Calculated properties

DFT-PBE gives Bi4 Ni3 [C2/m, #12] (remark: doubtful) a maximum distance from Bi to its first-shell neighbors of 2.844 Å.